Calculations on a neutral Ga antisite on the Al site (site 1 of 4) in Al4Ga2P3As3 (Pmm2, No. 25) (supercell size: 24 atoms, reference: pure elements) with DFT-PBEsol yield an E_form of 0.29 eV.
With r2SCAN+D3(BJ)-ATM, we obtain for a neutral Zr-on-Mg antisite in MgZr3N (Pmmm) (30-atom cell, from the pure elements) an E_form of 0.48 eV.
Calculations on a neutral Se monovacancy (5-fold site) in ZrSc6Se8 (I4/mmm, No. 139) (supercell size: 30 atoms, reference: pure elements) with DFT-PBEsol (remark: doubtful) yield an E_form of 3.77 eV.
Calculations on a neutral Au monovacancy (4-fold site) in Ga4ZnAu3La2 (P-4m2, No. 115) (supercell size: 30 atoms, reference: pure elements) with MACE-MPA-0 (machine-learned potential) yield an E_form of 1.59 eV.
With MACE-MPA-0 (machine-learned potential), we obtain for a neutral Zn vacancy (7-fold site) in Sr4MgZn3 (Pmm2) (32-atom cell, from the pure elements) (remark: doubtful: it relaxed to a cell whose proportions differ from the given one's by over 8%) an E_form of 0.72 eV.
Calculations on a neutral Ta monovacancy in TaTlFr2O4 (Imm2, No. 44) (supercell size: 32 atoms, reference: pure elements) with DFT-PBEsol yield an E_form of 15.85 eV.
With DFT-HSE06, we obtain for a neutral Na antisite on the Ba site (site 1 of 2) in Ru2Ba3NaO9 (P-3m1, No. 164) (supercell size: 30 atoms, reference: pure elements) (remark: doubtful: it includes the strain energy of another functional's geometry) an E_form of 4.29 eV.
Calculations on neutral interstitial Cu in Al2NP (P-4m2, No. 115) (supercell size: 32 atoms, reference: pure elements) with SevenNet-l3i5 (machine-learned potential) yield an E_form of 1.49 eV.
Calculations on neutral interstitial N in Ru6NbTi5 (Immm, No. 71) (supercell size: 24 atoms, reference: pure elements) with PET-MAD-S 1.6 (machine-learned potential) yield an E_form of -0.97 eV.
With DFT-HSE06, we obtain for neutral interstitial H in CrRbCl3 (C2/c, No. 15) (supercell size: 40 atoms, reference: pure elements) (remark: not the ground state; doubtful: it includes the strain energy of another functional's geometry) an E_form of 1.20 eV.
Calculations on a neutral Sb antisite on the Ge site (site 2 of 2) in La8Ge5Sb (I-4, No. 82) (supercell size: 28 atoms, reference: pure elements) with r2SCAN+SOC (remark: doubtful: it includes the strain energy of another functional's geometry) yield an E_form of -0.78 eV.
Calculations on a neutral Zn monovacancy in ZnHg3Se2Te2 (R3m, No. 160) (supercell size: 32 atoms, reference: pure elements) with SevenNet-0+D3(BJ) (machine-learned potential) yield an E_form of 1.09 eV.
Calculations on neutral interstitial Li in SnCsF2Br (Cm, No. 8) (supercell size: 35 atoms, reference: pure elements) with DFT-r2SCAN (remark: doubtful: it includes the strain energy of another functional's geometry) yield an E_form of -0.90 eV.
With DFT-PBEsol, we obtain for a neutral Mo monovacancy (site 2 of 2) in Mo2HfN3 (P6322, No. 182) (supercell size: 36 atoms, reference: pure elements) an E_form of 0.98 eV.
With PET-OMat-S (machine-learned potential), we obtain for a neutral Hf antisite on the Rh site in Al2GaCuRh2Hf3 (Cm, No. 8) (supercell size: 27 atoms, reference: pure elements) an E_form of 3.66 eV.
Calculations on a neutral Te monovacancy (site 3 of 3) in Zn6S2SeTe3 (Cm, No. 8) (supercell size: 36 atoms, reference: pure elements) with r2SCAN+D3(BJ)+SOC (remark: doubtful: it includes the strain energy of another functional's geometry) yield an E_form of 3.18 eV.
Calculations on a neutral Cu monovacancy in Al4CuCo2Ru (R-3m, No. 166) (supercell size: 32 atoms, reference: pure elements) with DFT-PBEsol yield an E_form of 0.40 eV.
Calculations on a neutral Al monovacancy in Al2S2Se (I41md, No. 109) (supercell size: 40 atoms, reference: pure elements) with DFT-HSE06 yield an E_form of 4.82 eV.
With DFT-HSE06, we obtain for a neutral Mg vacancy (site 1 of 3) in Mg3Cd2Zn3O8 (Cm) (32-atom cell, from the pure elements) (remark: doubtful: it includes the strain energy of another functional's geometry) an E_form of 9.16 eV.
With DFT-HSE06, we obtain for a neutral Pb monovacancy (next to 6 Se) in Pb4SSe2Te (R3m, No. 160) (supercell size: 32 atoms, reference: pure elements) (remark: doubtful: it includes the strain energy of another functional's geometry) an E_form of 2.65 eV.
Calculations on neutral interstitial H in Zn4CdMgS6 (P3m1, No. 156) (supercell size: 36 atoms, reference: pure elements) with DFT-r2SCAN yield an E_form of 2.43 eV.
Calculations on neutral interstitial F in NiLaO6At (P312, No. 149) (supercell size: 27 atoms, reference: pure elements) with DFT-PBEsol yield an E_form of -1.56 eV.
Calculations on a neutral Ca monovacancy (4-fold site) in TaCa5N4F2 (Amm2, No. 38) (supercell size: 36 atoms, reference: pure elements) with DFT-r2SCAN (remark: doubtful: a missing or small moment may come from starting with too little spin, or none) yield an E_form of 0.74 eV.
With PBEsol+D3(BJ), we obtain for a neutral Br-on-Cl antisite in Li2ClBr (P-4m2) (32-atom cell, from the pure elements) (remark: doubtful: it includes the strain energy of another functional's geometry) an E_form of 0.33 eV.
Calculations on a neutral O interstitial in VNi2Zn (P4/mmm) (32-atom cell, from the pure elements) with DFT (LDA) (remark: doubtful: it includes the strain energy of another functional's geometry) yield an E_form of -1.06 eV.
Calculations on a neutral Nb vacancy in Ti4NbC3N2 (R-3m) (40-atom cell, from the pure elements) with DFT-PBEsol yield an E_form of 6.25 eV.
With DFT-PBEsol, we obtain for a neutral Nb antisite on the Rh site in GaCoRhNb (I-4m2, No. 119) (supercell size: 32 atoms, reference: pure elements) an E_form of 1.83 eV.
Calculations on a neutral Ni monovacancy (site 4 of 5) in Ni12FeMn3 (Cmmm, No. 65) (supercell size: 32 atoms, reference: pure elements) with BEEF-vdW (remark: doubtful: it includes the strain energy of another functional's geometry) yield an E_form of 1.71 eV.
Calculations on a neutral Hg interstitial in MgCd2HgS4 (Pm) (32-atom cell, from the pure elements) with DFT-r2SCAN yield an E_form of 2.07 eV.
Calculations on a neutral Se monovacancy (site 3 of 5) in Sn2TaSSe5 (Cm, No. 8) (supercell size: 27 atoms, reference: pure elements) with r2SCAN+D3(BJ) yield an E_form of 1.63 eV.
With rMS-RPBEl, we obtain for a neutral Pd monovacancy (site 2 of 5) in SnPd12Sc3 (P4/mmm, No. 123) (supercell size: 32 atoms, reference: pure elements) (remark: doubtful: it includes the strain energy of another functional's geometry) an E_form of 1.22 eV.
Calculations on a neutral Ge monovacancy (site 3 of 3) in SnGe3Te4 (Pm, No. 6) (supercell size: 32 atoms, reference: pure elements) with rVV10 yield an E_form of 0.82 eV.